## one gold atom on an unsupported, defect-free monolayer of 1T-HfSe2, at the site of strongest binding
r2SCAN+rVV10 results
QB(Au): -0.23 e

## excess Au atom in non-crystalline SiO2, charge state q = +1, arithmetic mean over cells
r²SCAN results
remark: a learned potential made the glass
QTAIM charge of Au at the transition state of migration: 0.68 e
total magnetic moment at the transition state of migration: 0.0 μB
closest-atom distance from Au in the transition-state configuration for migration: 2.30 angstrom
network deformation energy of the glass in the activated state of the diffusion hop: 0.42 eV

## tetragonal TiTaN2 in I41/amd, vacancy-mediated gold diffusion, ordered-alloy cell, substitutional defect at N as a complex with a N monovacancy
r²SCAN results
Bader charge on Au in the most stable configuration: -1.07 e
local magnetic moment on Au in the most stable configuration: 0 μB
ground-state relaxation volume: 14.2 Å³
nearest gold-titanium separation in the lowest-energy state: 2.39 angstrom
nearest gold-tantalum separation in the lowest-energy state: 2.50 angstrom
nearest gold-nitrogen separation in the lowest-energy state: 2.92 angstrom